Calculated properties

Cl-doped Σ7 (321)[-111] symmetric tilt grain boundary in bcc Mo, solute coverage of one atom per 0.93 nm² by RPBE (remark: the same calculation in r2SCAN missed its lab check) → segregation energy from a substitutional site in bulk Mo (negative if bound) (most stable site) -1.86 eV